Simulation summary

Formula & Symmetry & Method & Hole eff. mass (directional harmonic avg.) [m0] \\
\hline
ordered AlSe$_{0.625}$S$_{0.375}$ & P3m1, #156 & PBE+D3 & 0.533 \\